Relaxed structures from a DFT study of these cases:
- a regular As-As bond with added S near the interface of Al2O3 on As-terminated In0.5Ga0.5As(001)
- a regular As-As bond near the interface of Al2O3 on As-terminated In0.5Ga0.5As(001)

They can include metastable forms and reference structures, such as a clean host or a free molecule. Learned potentials proposed many of the starting structures, and made any amorphous part.

A periodic cell (Al58As56Ga24H4In24O81S, charge +2), relaxed in r2SCAN:
248
Lattice="11.849 0 0 0 11.7451 0 -0.5169 -0.4714 31.2563" pbc="T T T"
As 0.909 0.717 0.229
As 4.135 4.711 0.226
As 7.955 2.066 0.268
As 8.113 7.739 0.266
As 10.642 4.83 0.414
H 5.246 5.731 0.426
As 0.665 6.495 0.516
As 3.457 9.339 0.643
As 9.597 9.697 0.652
In 11.797 2.745 1.562
In 5.786 8.72 1.551
Ga 2.639 11.457 1.603
In 5.718 2.931 1.695
Ga 8.519 -0.004 1.76
Ga 2.617 5.711 1.919
Ga 9 5.934 1.867
In 11.687 8.606 1.89
As 4.096 1.295 3.01
As 10.082 1.38 3.118
As 7.384 4.41 3.118
As 4.182 7.192 3.188
As 7.242 10.163 3.216
As 1.411 4.101 3.3
As 1.39 10.126 3.309
As 10.134 7.28 3.52
Ga 8.686 2.824 4.572
In 5.646 11.662 4.634
Ga 2.845 2.712 4.667
In 5.711 5.714 4.685
Ga 2.802 8.635 4.67
In 11.581 11.609 4.664
In 11.714 5.631 4.769
Ga 8.642 8.741 4.757
As 1.418 1.283 6.122
As 7.315 1.357 6.078
As 4.114 10.154 6.141
As 4.165 4.195 6.154
As 10.019 4.218 6.161
As 1.452 7.173 6.16
As 7.295 7.207 6.161
As 10.018 10.177 6.195
Ga 8.66 -0.087 7.59
In 5.764 2.775 7.63
In 11.672 2.76 7.578
Ga 2.798 5.69 7.577
Ga 8.67 5.726 7.601
In 11.634 8.633 7.569
In 5.726 8.705 7.598
Ga 2.746 11.583 7.616
As 1.404 4.258 9.046
As 4.171 7.159 9.023
As 4.138 1.316 9.088
As 10.048 1.332 9.069
As 7.336 4.257 9.12
As 10.037 7.184 9.085
As 1.351 10.113 9.057
As 7.321 10.178 9.075
Ga 2.75 8.595 10.396
In 11.614 -0.152 10.531
Ga 2.778 2.82 10.499
In 11.6 5.65 10.521
Ga 8.667 8.688 10.514
In 5.76 -0.108 10.57
Ga 8.725 2.788 10.553
In 5.736 5.744 10.562
As 4.065 10.096 11.837
As 1.351 1.399 11.936
As 1.438 7.102 11.887
As 4.154 4.248 12.039
As 7.337 7.229 12.039
As 10.018 10.133 12.039
As 7.39 1.343 12.085
As 10.044 4.212 12.1
Ga 2.769 -0.107 13.22
In -0.091 8.639 13.268
In 5.593 8.669 13.353
In 5.862 2.903 13.529
Ga 2.707 5.667 13.452
Ga 8.684 5.751 13.504
Ga 8.749 -0.121 13.582
In -0.207 2.726 13.58
As 4.211 1.241 14.673
As 1.362 10.253 14.653
As 10.37 7.046 14.805
As 4.007 7.195 14.889
As 7.053 10.254 14.892
As 1.445 4.129 15.081
As 7.342 4.45 15.14
As 10.111 1.285 15.219
As 7.483 8.116 16.068
Ga 2.807 8.977 16.108
Ga 2.911 2.5 16.259
In 5.502 -0.102 16.493
Ga 8.694 2.917 16.548
In 5.365 5.678 16.538
In -0.079 11.376 16.526
In -0.11 5.631 16.553
Ga 9.74 8.455 16.684
As 1.12 7.783 17.516
As 2.069 0.578 17.745
As 4.565 3.497 17.73
H 8.386 0.297 17.794
As 7.306 1.361 17.849
S 5.927 7.977 17.777
As 3.678 10.418 17.913
As 10.004 4.526 18.255
As 11.23 9.341 18.288
H 1.777 7.537 18.86
Al 3.02 3.968 19.417
O 9.688 -0.274 19.702
O 1.415 4.668 19.742
O 6.871 5.965 19.78
O 0.033 1.958 19.897
Al -0.15 3.752 19.875
Al 6.869 7.892 19.893
Al 8.625 5.753 19.966
Al 1.602 1.052 20.084
O 6.933 9.681 20.09
Al 7.471 1.784 20.298
O 8.752 7.547 20.339
O 4.601 0.368 20.363
Al 10.437 1.05 20.484
O 9.169 2.339 20.517
O 2.779 2.451 20.454
O 3.828 5.188 20.517
Al 8.379 10.684 20.475
O 6.064 2.818 20.723
Al 4.476 1.976 20.811
Al 5.716 10.884 20.76
Al 5.471 5.787 20.857
O 7.219 0.178 21.027
Al 2.137 5.859 21.026
O 5.445 7.562 21.074
O 1.171 -0.12 21.27
O 2.646 7.531 21.408
O 11.168 3.866 21.595
O 8.74 4.984 21.581
O 0.391 6.404 21.583
Al 9.854 8.26 21.64
O -0.297 8.907 21.846
O 9.133 9.88 21.852
Al 9.35 3.347 22.013
Al 4.136 8.347 22.039
O 4.778 10.053 22.058
O 10.542 0.765 22.261
O 6.235 5.165 22.373
Al 1.091 7.866 22.388
Al 0.667 10.416 22.378
O 4.349 2.721 22.494
Al 6.149 3.369 22.471
O 2 4.803 22.502
O 7.78 2.574 22.6
Al 0.191 5.015 22.635
Al 7.915 5.917 22.923
Al 2.728 3.306 22.953
O 9.282 7.18 22.956
O 1.962 9.41 23.023
Al 9.734 10.838 23.221
Al 11.416 1.867 23.357
O 1.249 2.469 23.368
Al 4.798 11.001 23.624
O 5.89 0.79 23.706
O 10.091 3.019 23.676
O 4.114 7.726 23.729
O 11.415 10.736 23.812
O 8.487 0.048 23.998
Al 7.483 1.503 23.998
O 1.237 7.316 24.086
O 3.548 0.535 24.156
O 7.098 7.093 24.206
O 6.109 3.178 24.301
O -0.397 5.181 24.319
O 8.305 4.866 24.379
O 6.154 10.066 24.404
Al 4.655 1.947 24.487
O 9.064 9.462 24.502
Al 8.819 7.737 24.607
Al 2.59 8.581 24.579
O 3.255 3.327 24.697
Al 5.411 7.2 24.798
Al 9.958 4.316 24.916
O 3.779 9.976 24.865
O -0.048 1.387 25.028
Al 7.743 10.484 24.989
Al 6.69 4.624 25.143
Al 1.491 2.369 25.287
O 5.139 5.497 25.294
Al 0.813 6.114 25.33
Al -0.143 -0.308 25.411
Al 3.027 -0.299 25.706
O 7.896 1.67 25.8
Al 3.63 4.648 25.88
O 2.468 5.899 25.948
O 9.589 6.974 25.931
O 1.359 10.734 25.929
Al 5.347 9.861 26.023
O 2.466 1.298 26.321
O 4.961 1.968 26.288
O 0.961 3.672 26.287
O 5.351 8.101 26.327
O 2.244 8.433 26.331
O 10.3 0.021 26.484
O 9.855 3.46 26.454
Al 9.531 1.664 26.606
O 7.143 10.262 26.619
Al 6.574 2.312 26.805
O 6.827 4.077 26.779
O 0.293 6.72 26.91
O 4.43 11.115 26.9
Al 10.574 7.554 27.253
O 11.148 9.251 27.262
Al 1.141 9.549 27.351
O 3.525 3.855 27.491
Al 2.14 6.975 27.498
Al 3.505 2.035 27.582
Al 1.102 3.656 28.023
Al 10.632 10.819 28.006
Al 5.215 7.614 28.062
O 3.844 6.516 28.247
Al 9.698 3.7 28.32
Al 7.713 10.003 28.286
O 9.389 1.922 28.374
Al 6.764 4.842 28.376
O 6.598 6.578 28.435
O 8.437 8.447 28.357
O 0.477 11.13 28.368
O 6.915 2.006 28.463
O 1.864 2.131 28.651
O 11.353 4.099 28.715
O 1.682 5.303 28.717
O 1.773 8.44 28.67
Al 4.762 11.209 28.674
O 8.473 4.906 28.775
O 10.347 6.75 28.842
O 4.705 9.152 28.793
O 9.065 11.103 28.752
O 4.47 1.33 28.928
Al 3.627 4.894 29.014
O 6.559 11.152 29.036
Al 8.452 6.851 29.113
Al 8.014 0.789 29.24
O 5.438 4.09 29.245
O 2.98 11.033 29.196
Al 1.554 0.451 29.368
Al -0.088 5.732 29.374
Al 3.059 9.27 29.596
Al 5.682 2.348 29.736
H 9.51 9.43 30.482

A periodic cell (Al58As56Ga24H4In24O81S, charge +2), relaxed in r2SCAN:
248
Lattice="11.849 0 0 0 11.7451 0 -0.5169 -0.4714 31.2563" pbc="T T T"
As 7.966 2.061 0.245
As 4.136 4.698 0.202
As 8.186 7.772 0.237
As 0.92 0.69 0.262
As 10.634 4.811 0.33
As 0.642 6.488 0.296
H 5.224 5.739 0.417
As 9.661 9.73 0.633
As 3.608 9.478 0.79
In 5.991 8.814 1.485
In 11.791 2.767 1.551
In 5.72 2.949 1.633
Ga 8.55 0.026 1.737
Ga 2.518 5.714 1.774
Ga 9.045 5.918 1.835
In 11.746 8.551 1.796
Ga 2.608 11.558 1.766
As 4.12 1.364 3.032
As 7.366 4.454 3.046
As 4.044 7.321 2.976
As 10.064 1.439 3.098
As 7.3 10.226 3.239
As 1.393 4.151 3.261
As 1.314 10.137 3.307
As 10.153 7.31 3.463
In 5.642 -0.055 4.638
Ga 8.657 2.884 4.556
In 5.701 5.832 4.553
In 11.544 -0.07 4.658
Ga 2.834 2.79 4.653
In 11.701 5.67 4.75
Ga 2.757 8.681 4.653
Ga 8.69 8.773 4.749
As 7.303 1.408 6.044
As 1.415 1.335 6.08
As 4.165 4.316 6.069
As 9.998 4.264 6.124
As 1.43 7.216 6.136
As 7.268 7.266 6.092
As 4.089 10.182 6.102
As 10.031 10.218 6.193
In 11.656 2.802 7.55
Ga 2.736 -0.116 7.591
Ga 8.641 -0.05 7.566
In 5.75 2.854 7.579
Ga 2.786 5.752 7.559
Ga 8.643 5.776 7.562
In 5.693 8.733 7.578
In 11.655 8.693 7.595
As 4.121 1.379 9.028
As 10.041 1.361 9.015
As 1.389 4.31 8.992
As 4.127 7.214 9.015
As 10.007 7.239 9.035
As 7.283 10.219 9.015
As 7.307 4.328 9.066
As 1.391 10.165 9.07
In 5.723 -0.081 10.529
In 11.613 -0.108 10.509
Ga 8.708 2.834 10.472
Ga 2.753 2.869 10.465
In 11.603 5.724 10.477
In 5.685 5.784 10.541
Ga 2.763 8.648 10.483
Ga 8.622 8.737 10.477
As 1.356 1.441 11.901
As 1.374 7.173 11.924
As 4.163 10.092 11.924
As 7.348 1.414 11.965
As 10.054 4.233 11.982
As 4.094 4.299 12.006
As 7.28 7.264 11.979
As 9.973 10.196 11.951
Ga 2.757 -0.104 13.185
In 11.553 8.619 13.297
Ga 8.631 5.716 13.353
Ga 8.692 -0.023 13.47
In -0.191 2.818 13.534
In 5.786 2.893 13.453
Ga 2.677 5.726 13.471
In 5.723 8.697 13.554
As 1.223 10.314 14.532
As 4.163 1.253 14.668
As 10.043 7.08 14.776
As 3.997 7.211 14.939
As 7.429 10.195 14.938
As 7.298 4.419 14.986
As 10.077 1.395 15.086
As 1.384 4.24 15.088
Ga 2.518 8.887 15.969
In 5.779 -0.034 16.291
Ga 2.895 2.584 16.27
Ga 8.894 8.621 16.296
In -0.232 11.427 16.426
Ga 8.689 2.987 16.463
In 11.516 5.723 16.48
In 5.56 5.766 16.55
As 0.705 7.963 17.409
As 3.654 10.547 17.417
As 6.968 7.74 17.476
As 1.957 0.634 17.697
As 4.551 3.587 17.707
H 8.463 0.401 17.765
As 7.353 1.433 17.814
As 10.65 9.46 17.894
As 9.995 4.481 18.263
H 1.252 7.817 18.809
S 4.012 9.336 19.196
Al 3.018 3.973 19.442
O 9.579 -0.279 19.766
O 1.4 4.655 19.781
O 0.033 1.904 19.921
Al -0.148 3.705 19.897
O 6.838 5.885 19.864
Al 6.9 7.836 19.916
Al 8.602 5.707 19.975
Al 1.633 1.012 20.11
O 6.927 9.591 20.161
O 4.459 0.353 20.338
Al 7.439 1.725 20.286
O 8.771 7.462 20.422
Al 10.408 1.014 20.494
O 9.139 2.304 20.533
O 2.765 2.458 20.492
Al 8.274 10.659 20.543
O 3.81 5.141 20.598
Al 5.464 10.696 20.559
O 6.052 2.786 20.74
Al 4.467 1.942 20.828
O 7.056 0.138 20.946
Al 5.451 5.751 20.936
Al 2.108 5.81 21.095
O 5.449 7.507 21.156
O 1.177 -0.157 21.291
O 2.598 7.461 21.502
O 11.17 3.8 21.628
O 8.738 4.929 21.602
O 0.349 6.348 21.671
Al 9.833 8.225 21.676
O -0.311 8.868 21.863
O 9.111 9.849 21.891
Al 9.337 3.297 22.028
Al 4.099 8.322 22.045
O 4.725 10.022 22.1
O 10.531 0.721 22.278
O 6.232 5.111 22.449
Al 0.67 10.367 22.378
O 4.356 2.653 22.532
Al 6.154 3.314 22.492
Al 1.046 7.812 22.463
O 7.777 2.523 22.635
O 1.977 4.753 22.566
Al 0.17 4.949 22.7
Al 2.724 3.245 22.94
Al 7.925 5.87 22.931
O 9.277 7.133 23
O 1.931 9.362 23.076
Al 9.751 10.827 23.211
Al 11.419 1.826 23.357
O 1.256 2.4 23.373
Al 4.808 10.96 23.615
O 10.091 2.97 23.699
O 5.902 0.735 23.767
O 4.075 7.696 23.765
O 11.42 10.697 23.824
O 8.492 -0.004 24.014
Al 7.495 1.45 24.016
O 3.548 0.486 24.181
O 1.151 7.315 24.198
O 6.098 3.139 24.334
O 7.09 7.021 24.275
O 8.304 4.822 24.398
O 11.441 5.129 24.399
O 6.142 9.993 24.411
Al 4.656 1.899 24.491
O 9.071 9.408 24.549
Al 8.82 7.687 24.633
Al 2.569 8.548 24.614
O 3.238 3.27 24.709
Al 5.387 7.176 24.809
Al 9.936 4.26 24.935
O 3.772 9.933 24.909
O -0.043 1.345 25.035
Al 7.734 10.424 24.969
Al 6.657 4.628 25.115
Al 1.508 2.313 25.289
O 5.086 5.475 25.307
Al -0.128 -0.35 25.411
Al 0.725 6.115 25.447
Al 3.028 -0.348 25.723
O 7.932 1.641 25.806
Al 3.583 4.61 25.868
O 9.648 6.946 25.94
O 2.404 5.852 26.004
Al 5.336 9.828 26.025
O 1.358 10.679 25.969
O 4.976 1.888 26.298
O 0.983 3.585 26.329
O 2.468 1.24 26.351
O 5.348 8.073 26.357
O 2.229 8.374 26.386
O 10.348 0.003 26.525
O 9.856 3.429 26.483
Al 9.56 1.638 26.614
O 7.142 10.243 26.615
Al 6.59 2.296 26.763
O 6.811 4.066 26.759
O 4.411 11.039 26.962
O 0.249 6.641 27.156
O 11.172 9.247 27.329
Al 10.379 7.656 27.352
Al 1.159 9.503 27.4
O 3.574 3.794 27.475
Al 2.204 6.931 27.538
Al 3.55 1.977 27.568
Al 10.694 10.836 28.043
Al 1.131 3.569 28.054
Al 5.234 7.58 28.075
O 8.552 8.393 28.218
Al 7.77 9.965 28.243
Al 9.715 3.668 28.344
O 3.886 6.467 28.265
O 9.425 1.88 28.4
O 6.94 1.958 28.424
Al 6.77 4.81 28.352
O 6.632 6.562 28.449
O 0.544 11.088 28.434
O 1.915 2.074 28.701
O -0.472 4.102 28.676
O 1.769 5.214 28.703
O 1.819 8.39 28.74
Al 4.798 11.156 28.714
O 8.465 4.861 28.777
O 9.102 11.06 28.764
O 4.499 1.276 28.94
O 10.269 6.732 28.88
O 4.735 9.079 28.88
Al 3.652 4.825 28.989
Al -0.027 5.821 29.016
O 6.605 11.08 29.048
Al 8.437 6.808 29.099
Al 8.043 0.755 29.218
O 5.464 4.052 29.245
O 3.044 10.972 29.335
Al 1.622 0.408 29.425
Al 5.722 2.308 29.698
Al 3.099 9.2 29.661
H 9.53 9.475 30.453

A periodic cell (Al58As56Ga24H4In24O81S, charge +2), relaxed in r2SCAN:
248
Lattice="11.849 0 0 0 11.7451 0 -0.5169 -0.4714 31.2563" pbc="T T T"
As 0.9 0.742 0.238
As 4.141 4.745 0.237
As 7.946 2.082 0.255
As 8.112 7.769 0.269
As 10.666 4.895 0.423
H 5.252 5.772 0.402
As 0.693 6.554 0.516
As 9.6 9.729 0.641
As 3.463 9.379 0.656
In 11.812 2.794 1.552
In 5.799 8.759 1.551
Ga 2.65 11.505 1.599
In 5.732 2.979 1.691
Ga 8.526 0.035 1.751
Ga 2.634 5.763 1.924
Ga 9.012 5.986 1.872
In 11.703 8.665 1.88
As 4.109 1.346 3.003
As 10.092 1.43 3.105
As 7.4 4.461 3.114
As 4.199 7.24 3.192
As 7.258 10.208 3.213
As 1.424 4.149 3.297
As 1.403 10.179 3.308
As 10.153 7.338 3.513
In 5.664 -0.028 4.62
Ga 8.703 2.878 4.561
Ga 2.863 2.765 4.66
In 5.734 5.77 4.686
Ga 2.819 8.691 4.665
In 11.598 11.671 4.656
In 11.733 5.691 4.758
Ga 8.671 8.802 4.752
As 1.437 1.34 6.118
As 7.333 1.412 6.063
As 4.186 4.247 6.148
As 10.033 4.284 6.146
As 4.13 10.218 6.131
As 1.468 7.234 6.152
As 7.313 7.282 6.153
As 10.051 10.232 6.196
Ga 2.77 -0.1 7.612
Ga 8.681 -0.027 7.569
In 5.784 2.825 7.62
In 11.691 2.832 7.557
Ga 2.82 5.755 7.558
Ga 8.691 5.803 7.583
In 11.685 8.708 7.586
In 5.754 8.791 7.592
As 10.075 1.386 9.035
As 1.425 4.329 9.024
As 4.197 7.23 8.993
As 4.162 1.372 9.093
As 7.354 4.328 9.087
As 10.048 7.271 9.068
As 1.42 10.176 9.087
As 7.33 10.28 9.078
Ga 2.851 8.67 10.432
In 11.649 -0.077 10.512
Ga 2.784 2.879 10.477
Ga 8.748 2.852 10.489
In 11.626 5.742 10.483
In 5.747 5.813 10.522
Ga 8.683 8.785 10.498
In 5.769 -0.027 10.616
As 1.4 1.454 11.929
As 1.463 7.191 11.85
As 10.095 4.228 12.012
As 4.129 4.361 12.014
As 7.342 7.287 11.983
As 4.204 10.099 11.954
As 10.008 10.261 12.003
As 7.406 1.503 12.092
Ga 2.828 -0.06 13.207
In -0.084 8.75 13.183
Ga 8.76 5.805 13.33
Ga 2.667 5.746 13.443
In 5.78 3.008 13.511
In 5.8 8.718 13.54
Ga 8.721 0.001 13.57
In -0.16 2.808 13.558
As 10.356 7.094 14.593
As 1.318 10.379 14.601
As 4.277 1.245 14.705
As 3.927 7.321 14.872
As 7.427 10.201 15.006
As 1.446 4.209 15.106
As 10.086 1.453 15.164
As 7.421 4.768 15.239
Ga 9.07 8.606 15.969
Ga 2.64 9.049 16.114
Ga 2.878 2.467 16.26
In 5.632 -0.209 16.443
In -0.247 5.718 16.48
In -0.228 11.428 16.458
Ga 8.713 3.041 16.598
In 4.958 5.717 16.606
As 7.864 6.726 17.027
As 0.739 7.976 17.42
As 2.017 0.52 17.725
As 4.551 3.458 17.736
S 5.995 7.884 17.724
H 8.444 0.407 17.768
As 7.311 1.413 17.823
As 10.594 9.379 17.816
As 3.685 10.416 17.858
As 10.066 4.48 18.294
H 1.177 7.828 18.863
Al 3.012 3.925 19.445
O 9.63 -0.281 19.721
O 1.411 4.632 19.753
O 0.03 1.896 19.917
Al -0.132 3.687 19.891
Al 8.582 5.724 19.918
O 6.813 5.916 19.857
Al 6.801 7.831 19.919
Al 1.598 0.99 20.081
O 6.872 9.628 20.084
Al 7.451 1.747 20.288
O 4.544 0.316 20.365
O 2.767 2.402 20.449
O 8.702 7.51 20.352
Al 10.409 1.019 20.495
O 9.147 2.313 20.521
Al 8.334 10.633 20.461
O 3.8 5.142 20.551
O 6.026 2.759 20.739
Al 5.671 10.839 20.758
Al 4.447 1.913 20.854
Al 5.424 5.757 20.919
O 7.171 0.136 21.002
Al 2.106 5.819 21.042
O 5.391 7.53 21.115
O 1.172 -0.175 21.273
O 2.603 7.495 21.406
O 11.158 3.815 21.601
O 8.715 4.955 21.563
O 0.358 6.36 21.59
Al 9.81 8.222 21.637
O -0.333 8.87 21.829
O 9.09 9.843 21.85
Al 9.323 3.325 22.008
Al 4.076 8.326 22.056
O 4.736 10.023 22.069
O 10.527 0.722 22.268
O 6.203 5.119 22.414
Al 1.049 7.827 22.39
Al 0.637 10.374 22.374
O 4.315 2.682 22.518
Al 6.128 3.324 22.482
O 1.97 4.77 22.521
O 7.759 2.539 22.604
Al 0.159 4.976 22.644
Al 7.897 5.88 22.91
Al 2.701 3.28 22.981
O 9.258 7.144 22.963
O 1.934 9.367 23.021
Al 9.704 10.801 23.214
Al 11.39 1.838 23.357
O 1.226 2.433 23.383
Al 4.768 10.97 23.632
O 5.863 0.759 23.707
O 10.065 2.989 23.674
O 4.07 7.692 23.742
O 11.386 10.687 23.812
O 8.46 0.011 23.996
Al 7.46 1.468 24
O 1.196 7.287 24.093
O 3.522 0.506 24.168
O 7.067 7.054 24.21
O 6.088 3.14 24.313
O 11.422 5.149 24.327
O 8.283 4.835 24.373
O 6.122 10.033 24.408
Al 4.629 1.916 24.497
O 9.032 9.424 24.502
Al 8.788 7.699 24.61
Al 2.553 8.548 24.588
O 3.23 3.299 24.715
Al 5.38 7.172 24.8
Al 9.928 4.283 24.914
O 3.745 9.945 24.872
O -0.084 1.351 25.031
Al 7.715 10.449 24.989
Al 6.662 4.606 25.13
Al 1.455 2.333 25.301
O 5.106 5.47 25.297
Al 0.779 6.085 25.338
Al -0.176 -0.347 25.407
Al 2.998 -0.33 25.714
O 7.875 1.64 25.799
Al 3.601 4.625 25.888
O 9.557 6.945 25.94
O 1.328 10.706 25.936
O 2.433 5.87 25.955
Al 5.318 9.831 26.028
O 2.437 1.267 26.332
O 4.935 1.942 26.297
O 0.927 3.64 26.296
O 5.326 8.072 26.331
O 2.21 8.404 26.34
O 10.271 -0.014 26.484
O 9.83 3.432 26.451
Al 9.51 1.633 26.603
O 7.114 10.236 26.621
Al 6.553 2.296 26.793
O 6.808 4.062 26.771
O 0.261 6.692 26.918
O 4.406 11.09 26.902
Al 10.544 7.528 27.258
O 11.122 9.224 27.268
Al 1.113 9.523 27.36
O 3.497 3.832 27.498
Al 2.107 6.947 27.507
Al 3.48 2.012 27.586
Al 1.075 3.634 28.03
Al 10.604 10.792 28.007
Al 5.189 7.59 28.066
O 3.817 6.493 28.249
Al 9.672 3.677 28.309
Al 7.685 9.983 28.288
O 9.369 1.897 28.372
Al 6.742 4.82 28.371
O 6.574 6.556 28.446
O 8.413 8.427 28.356
O 0.445 11.104 28.38
O 6.893 1.984 28.451
O 1.84 2.111 28.656
O 11.323 4.074 28.72
O 1.654 5.278 28.725
O 1.748 8.416 28.681
Al 4.738 11.19 28.675
O 8.448 4.88 28.78
O 10.317 6.729 28.85
O 4.681 9.129 28.794
O 9.038 11.082 28.753
O 4.446 1.308 28.935
Al 3.603 4.873 29.017
O 6.534 11.133 29.041
Al 8.427 6.834 29.117
Al 7.993 0.773 29.233
O 5.415 4.066 29.239
O 2.951 11.014 29.186
Al 1.528 0.432 29.366
Al -0.125 5.706 29.39
Al 3.036 9.253 29.597
Al 5.667 2.327 29.726
H 9.511 9.449 30.469

A periodic cell (Al58As56Ga24H4In24O81S, charge +2), relaxed in r2SCAN:
248
Lattice="11.849 0 0 0 11.7451 0 -0.5169 -0.4714 31.2563" pbc="T T T"
As 7.991 2.084 0.234
As 4.157 4.708 0.197
As 8.19 7.776 0.24
As 0.937 0.696 0.263
As 10.647 4.812 0.326
As 0.655 6.49 0.298
H 5.244 5.748 0.42
As 9.673 9.73 0.63
As 3.612 9.478 0.78
In 5.985 8.81 1.497
In 11.805 2.77 1.55
In 5.738 2.95 1.625
Ga 8.568 0.03 1.723
Ga 2.539 5.718 1.773
Ga 9.057 5.917 1.83
In 11.76 8.551 1.796
Ga 2.629 11.553 1.757
As 4.141 1.36 3.024
As 7.384 4.446 3.046
As 4.075 7.299 2.994
As 10.082 1.433 3.095
As 7.32 10.224 3.23
As 1.414 4.148 3.256
As 1.336 10.13 3.303
As 10.168 7.304 3.46
In 5.662 -0.063 4.631
Ga 2.853 2.779 4.646
Ga 8.675 2.874 4.551
In 5.717 5.812 4.559
Ga 2.78 8.668 4.648
In 11.719 5.662 4.743
Ga 8.704 8.764 4.743
In 11.562 11.661 4.651
As 7.324 1.394 6.042
As 1.435 1.32 6.072
As 4.185 4.295 6.071
As 10.019 4.251 6.119
As 1.451 7.202 6.132
As 7.289 7.249 6.089
As 4.113 10.17 6.096
As 10.05 10.204 6.186
In 11.678 2.786 7.54
Ga 8.664 -0.066 7.56
In 5.77 2.834 7.577
Ga 2.805 5.732 7.553
Ga 8.665 5.759 7.558
In 5.713 8.714 7.569
In 11.674 8.677 7.587
Ga 2.758 11.612 7.584
As 10.066 1.343 9.009
As 4.144 1.355 9.023
As 1.411 4.287 8.987
As 4.151 7.193 9.007
As 10.031 7.22 9.031
As 7.311 10.194 9.004
As 7.331 4.306 9.064
As 1.415 10.144 9.064
In 5.751 -0.108 10.514
In 11.639 -0.127 10.502
Ga 2.775 2.843 10.459
Ga 8.734 2.812 10.467
In 11.625 5.7 10.468
In 5.704 5.76 10.534
Ga 2.786 8.623 10.474
Ga 8.647 8.715 10.472
As 1.383 1.416 11.902
As 1.402 7.141 11.915
As 4.191 10.068 11.91
As 10.003 10.173 11.946
As 7.378 1.376 11.953
As 10.079 4.211 11.978
As 4.116 4.269 12
As 7.304 7.238 11.971
Ga 2.79 -0.133 13.176
Ga 8.652 5.69 13.347
In 11.585 8.591 13.282
In 5.811 2.851 13.43
Ga 8.731 -0.046 13.467
In -0.168 2.795 13.53
Ga 2.691 5.682 13.467
In 5.745 8.669 13.537
As 1.269 10.275 14.52
As 4.194 1.221 14.668
As 10.074 7.055 14.761
As 4.019 7.18 14.919
As 7.45 10.163 14.929
As 7.333 4.353 14.961
As 10.103 1.373 15.085
As 1.403 4.206 15.1
Ga 2.531 8.833 15.973
In 5.827 -0.045 16.288
Ga 2.926 2.545 16.275
Ga 8.959 8.623 16.272
In -0.199 11.392 16.391
Ga 8.73 2.965 16.488
In 5.591 5.694 16.479
In 11.507 5.681 16.487
As 7.004 7.676 17.38
As 0.708 7.93 17.409
As 3.707 10.499 17.397
As 1.996 0.574 17.702
As 4.555 3.581 17.724
H 8.483 0.373 17.778
As 7.375 1.407 17.83
As 10.679 9.464 17.888
As 9.936 4.479 18.238
H 1.25 7.793 18.812
S 4.042 9.298 19.245
Al 3.006 4.012 19.439
Al 6.223 8.044 19.659
O 9.581 -0.293 19.768
O 1.373 4.675 19.772
O 0.028 1.907 19.907
Al -0.182 3.716 19.865
Al 8.596 5.912 19.948
O 6.803 6.232 19.968
Al 1.634 1.036 20.099
O 9.363 7.416 20.247
O 6.898 9.59 20.162
O 4.524 0.395 20.28
Al 7.449 1.703 20.312
Al 10.405 1.006 20.496
O 9.142 2.293 20.537
O 2.766 2.474 20.452
Al 8.307 10.589 20.549
O 3.788 5.176 20.597
Al 5.52 10.774 20.643
O 6.073 2.79 20.737
Al 4.472 1.981 20.792
O 7.105 0.108 20.998
Al 5.389 5.874 21.01
Al 2.059 5.824 21.093
O 5.179 7.614 21.165
O 1.258 -0.13 21.306
O 8.66 4.963 21.53
O 2.516 7.471 21.499
O 11.137 3.834 21.591
Al 9.977 8.192 21.638
O 0.303 6.368 21.727
O -0.225 8.929 21.899
O 9.169 9.805 21.883
Al 9.318 3.357 21.984
Al 3.897 8.469 22.116
O 4.703 10.116 22.132
O 10.568 0.705 22.271
O 6.199 5.161 22.448
Al 0.755 10.396 22.394
O 4.344 2.681 22.504
Al 6.148 3.353 22.48
Al 1.039 7.814 22.5
O 7.777 2.562 22.629
O 1.948 4.756 22.555
Al 0.14 4.942 22.701
Al 2.717 3.262 22.945
Al 7.921 5.904 22.895
O 9.265 7.156 22.972
O 2.067 9.369 23.037
Al 9.795 10.79 23.205
Al 11.409 1.832 23.358
O 1.248 2.411 23.378
O 10.097 3.006 23.665
Al 4.829 11.017 23.652
O 5.922 0.784 23.772
O 4.04 7.73 23.799
O -0.369 10.71 23.832
O 8.533 0.001 23.99
Al 7.535 1.454 23.987
O 3.567 0.531 24.203
O 1.124 7.411 24.249
O 6.075 3.205 24.317
O 7.083 7.038 24.274
O 8.307 4.852 24.364
O 11.443 5.157 24.405
O 6.166 10.039 24.422
Al 4.672 1.951 24.494
O 9.101 9.423 24.548
Al 8.828 7.699 24.61
O 3.235 3.304 24.705
Al 2.586 8.586 24.666
Al 5.38 7.216 24.809
Al 9.93 4.286 24.916
O 3.795 9.975 24.934
Al 7.77 10.447 24.97
O -0.062 1.377 25.051
Al 6.655 4.686 25.093
Al 1.504 2.34 25.296
O 5.077 5.519 25.317
Al -0.11 -0.328 25.422
Al 0.71 6.159 25.458
Al 3.051 -0.308 25.745
O 7.953 1.669 25.777
Al 3.577 4.648 25.866
O 9.658 6.977 25.932
O 2.392 5.888 26.001
Al 5.368 9.868 26.04
O 1.381 10.701 25.973
O 4.99 1.935 26.298
O 0.989 3.611 26.336
O 2.472 1.274 26.363
O 5.368 8.112 26.359
O 2.261 8.41 26.427
O 10.353 0.012 26.523
O 9.863 3.457 26.465
Al 9.585 1.661 26.592
O 7.176 10.275 26.618
Al 6.615 2.336 26.738
O 6.834 4.107 26.733
O 4.444 11.088 26.969
O 0.251 6.676 27.168
O 11.186 9.273 27.341
Al 10.373 7.689 27.356
Al 1.172 9.533 27.424
O 3.574 3.83 27.472
Al 3.565 2.014 27.571
Al 2.208 6.954 27.557
Al 10.706 10.864 28.049
Al 1.145 3.601 28.059
Al 5.245 7.611 28.073
O 8.567 8.419 28.221
Al 9.727 3.694 28.326
Al 6.785 4.842 28.331
O 3.898 6.497 28.266
Al 7.789 9.993 28.25
O 9.445 1.903 28.379
O 6.959 1.99 28.402
O 6.645 6.592 28.442
O 0.558 11.124 28.431
O 1.929 2.109 28.712
O -0.463 4.132 28.67
O 1.778 5.251 28.705
Al 4.816 11.192 28.721
O 8.477 4.884 28.767
O 1.821 8.417 28.765
O 9.12 11.086 28.775
O 4.516 1.312 28.942
O 10.273 6.759 28.884
O 4.75 9.11 28.878
Al 3.669 4.855 28.989
Al -0.024 5.851 29.016
O 6.622 11.111 29.048
Al 8.444 6.831 29.104
Al 8.062 0.789 29.206
O 5.482 4.082 29.228
O 3.058 11.004 29.328
Al 1.638 0.44 29.428
Al 5.749 2.342 29.684
Al 3.116 9.231 29.664
H 9.548 9.466 30.45
